* PbSn2MgS4 in P2/m: SCAN+rVV10 (remark: doubtful: it includes the strain energy of another functional's geometry) ΔHf -0.72 eV/atom
* SmAgO3 in Pm-3m: DFT-PBEsol ΔHf -1.37 eV/atom
* Sb7GaP2As6 in Pmm2: PET-MAD-S 1.6 (machine-learned potential) (remark: doubtful: it relaxed to a cell whose proportions differ from the given one's by over 8%) ΔHf 0.21 eV/atom
* HfPd2Co in P4/mmm: DFT (LDA) ΔHf -0.63 eV/atom
* NbAg7 in Fm-3m: DFT-PBEsol ΔHf 0.31 eV/atom
* Lu3NbO7 in Pnma: DFT (LDA) (remark: doubtful: it includes the strain energy of another functional's geometry) ΔHf -3.69 eV/atom
* ZrGe2 in P6/mmm: DFT-PBEsol ΔHf -0.20 eV/atom
* TaPt2S3Se3 in Cm: PET-MAD-S 1.6 (machine-learned potential) (remark: doubtful: it includes the strain energy of another functional's geometry) ΔHf -0.64 eV/atom
* Rb2PuCl6 in P-3m1: DFT-PBEsol ΔHf -1.96 eV/atom
* CaCu2GeS4 in I-42m: MACE-MPA-0 (machine-learned potential) ΔHf -0.75 eV/atom
* Rh2CoPtAl4 in R-3m: DFT-HSE06 (remark: doubtful) ΔHf -1.13 eV/atom
* PtSSe in P63mc: rev-vdW-DF2 ΔHf -0.41 eV/atom
* Y2NiGe3 in P6/mmm: MS0 (remark: doubtful: it includes the strain energy of another functional's geometry) ΔHf -0.81 eV/atom
* CsRbF4 in I41/amd: PET-MAD-S 1.6 (machine-learned potential) ΔHf -1.86 eV/atom
* BaSr2MgTe4 in P2/m: DFT-PBEsol ΔHf -1.43 eV/atom
* TlAlO2 in Ima2: DFT-PBEsol ΔHf -2.17 eV/atom
* K2Te5 in C2/m: MS1 ΔHf -0.60 eV/atom
* Y5ScSb6 in C2/m: vdW-DF (remark: doubtful: it includes the strain energy of another functional's geometry) ΔHf -1.15 eV/atom
* Cs2AgAuCl5F in Fmm2: revTPSS (remark: doubtful: it includes the strain energy of another functional's geometry) ΔHf -1.19 eV/atom
* SrMoS3 in Pm-3m: DFT-r2SCAN ΔHf -1.17 eV/atom
* Au15AgSn4 in P4/mmm: PET-OMat-S (machine-learned potential) ΔHf -0.03 eV/atom
* TaVW6 in Cmmm: TM (remark: doubtful: it includes the strain energy of another functional's geometry) ΔHf -0.08 eV/atom
* V5Ru4Pt in P4/mmm: DFT-PBEsol ΔHf -0.21 eV/atom
* Cr3Hf4 in I4/mmm: DFT-r2SCAN ΔHf 0.26 eV/atom